First-principles data

Crystal  Space group  System  Theory  Remark  Result
ZrW2S6  P3m1  -1.5% biaxial strain in the (0001) plane, other dimensions held  PBE+D3(BJ)  -  E_strained − E_unstrained 7.215 meV/atom; average in-plane normal stress (+ tensile, − compressive) -4.167 GPa
Ge3Si  P-6m2  +2% uniaxial strain along [0001], other dimensions held  PBEsol  -  E_strained − E_unstrained 4.445 meV/atom; uniaxial stress (+ tensile, − compressive) 3.212 GPa
brookite (TiO2)  -  -1.5% uniaxial strain along [010]  Buckingham (force field)  -  E_strained − E_unstrained 0.875 meV/atom; uniaxial stress (+ tensile, − compressive) -1.718 GPa
MoWO6  P4mm  -1.2% biaxial strain in the (001) plane  PBE  doubtful  E_strained − E_unstrained 4.849 meV/atom